With DFT-HSE06, we obtain for an O atom (bonded to 2 Si at 1.63 Å with an angle of 163°; 3.3 Å from the defect's centre; 2.2 Å into the amorphous SiO2 from the interface) at a Si dangling bond (backed by three Si) with added F (charge 0; at the interface) in a stack of SiO2 on Si(001) (remark: one small model of the interface) an intrinsic-atomic-orbital (IAO) charge of O (ground state) of -0.90 e.
Calculations on an O atom (bonded to 1 Si at 1.67 Å and 1 Hf at 1.92 Å with an angle of 137°; bonded to the added Hf; 2.4 Å into the amorphous SiO2 from the interface) at interstitial Hf (charge -2; 1.1 Å into the amorphous SiO2 from the interface) in a stack of monoclinic HfO2(001) film on an amorphous SiO2 substrate with DFT-HSE06 (remark: one small model of the interface; includes a wider rearrangement of the stack; atoms move off their sites) yield an intrinsic-atomic-orbital (IAO) charge of O (ground state) of -0.79 e.